Simulation summary

Formula & Space group & Method & Enthalpy of formation [eV atom⁻¹] \\
\hline
As1 Rb1 S2 & Cc & optPBE-vdW & -0.78 \\